rev-vdW-DF2 run on 2-atom cluster of iridium on an α-cristobalite SiO₂(101) slab terminated with 4.9 single silanols nm⁻², not reacted with the substrate (remark: the same calculation in r2SCAN+rVV10 missed its lab check; rests on an intact structure that is metastable against reacting with the surface; the flat form isn't level) finished: energy of the heaped or upright form less the flat-lying form = -0.27 eV
DFT-PBEsol run on Pt_4 on single-layer MoS₂, not reacted with the substrate (remark: the same calculation in r2SCAN+rVV10 missed its lab check) finished: energy of the heaped or upright form less the flat-lying form = -1.34 eV
r²SCAN+rVV10 run on Al_5 cluster adsorbed on Ru(0001), not reacted with the substrate (remark: this method missed its lab check) finished: energy of the heaped or upright form less the flat-lying form = 1.96 eV
r²SCAN+rVV10 run on 5-atom Mo cluster on TiN(111), with a full layer of O in the places of the next N, and H on one O in three, not reacted with the substrate (remark: this method missed its lab check; rests on an intact structure that is metastable against reacting with the surface; an idealized termination) finished: energy of the heaped or upright form less the flat-lying form = -1.18 eV
rev-vdW-DF2 run on Au_5 cluster on hydroxylated α-Al₂O₃(0001) with 15.3 bridging OH groups per nm², not reacted with the substrate (remark: the same calculation in r2SCAN+rVV10 missed its lab check; a larger cell may hold a lower, longer shape; the flat form isn't level) finished: energy of the heaped or upright form less the flat-lying form = -0.52 eV
RPBE run on a 4-atom Rh cluster on θ-TaN(0001), with a full layer of NH in the places of the next N, unreacted with the surface (remark: the same calculation in r2SCAN+rVV10 missed its lab check; a lower flat form between the capping groups may have been missed; rests on an intact structure that is metastable against reacting with the surface; an idealized termination) finished: energy of the heaped or upright form less the flat-lying form = -0.90 eV
r²SCAN+rVV10 in VASP run on graphene with an adsorbed Ti_4 cluster, not reacted with the substrate (remark: this method missed its lab check) finished: energy of the heaped or upright form less the flat-lying form = -0.62 eV
HSE06+D3(BJ)//r²SCAN+rVV10 run on 4-atom W cluster on the bare, p(2×2)-reconstructed Si(100) surface with buckled dimers, not reacted with the substrate (remark: the same calculation in r2SCAN+rVV10 missed its lab check; an atom lies within the surface; a much lower form may have been missed; rests on an intact structure that is metastable against reacting with the surface; the flat form isn't level) finished: energy of the heaped or upright form less the flat-lying form = 1.03 eV